rev-vdW-DF2 run on Ta on Mo's site in free-standing monolayer 2H-MoS2 finished: stable charge state at midgap Fermi level = -1 e
HSE06 hybrid DFT run on interstitial Ni inside the layer in free-standing monolayer 2H-WSe2 (remark: a charge is only barely stable) finished: stable charge state at midgap Fermi level = 0.00 e, maximum stable charge state = 0.00 e, lowest stable charge state = -1 e
dielectric-dependent range-separated hybrid r2SCAN run on Ga-substitutional Sn in freestanding ML GaS finished: stable charge state at midgap Fermi level = 1 e, maximum stable charge state = 1 e, lowest stable charge state = -1 e
dielectric-dependent range-separated hybrid r2SCAN run on Pd_Pt in free-standing monolayer 1T-PtS2 finished: stable charge state at midgap Fermi level = 0.00 e, maximum stable charge state = 0.00 e, lowest stable charge state = -1 e
HSE06 hybrid DFT run on P_S in free-standing monolayer 1T-HfS2 (remark: a charge is only barely stable) finished: stable charge state at midgap Fermi level = -1 e, maximum stable charge state = 2 e, lowest stable charge state = -1 e
HSE06 hybrid DFT run on Ti-substitutional Hf in freestanding ML TiS3 finished: stable charge state at midgap Fermi level = 0.00 e, only stable charge state q = 0.00 e
r2SCAN+rVV10 run on intralayer interstitial Te in free-standing monolayer MoTe2 (2H phase) finished: stable charge state at midgap Fermi level = 0.00 e
rev-vdW-DF2 run on NH on P's site in free-standing monolayer phosphorene finished: stable charge state at midgap Fermi level = 0.00 e